First-principles data

| formula | case | functional | remark | final-state contribution to the Zn 2p3/2 core-level shift relative to the substrate peak [eV] |
|---|---|---|---|---|
| hydroxylated wz-ZnO(0001) (5.6 μ-OH nm⁻²) | surface Zn atom (bonded to 3 O, and to Br of the adsorbate; 1.4 Å below the adsorbate-free surface's top heavy atom; one of 2 alike) beside reacted HBr (split into Br (on Zn) and H (on O)), surface coverage 0.92 nm⁻² | r2SCAN ΔSCF on r2SCAN+rVV10 geometries | its lab check passed, but had no case like this; the slab has an unscreened polarization field; other products may be lower | 0.02 |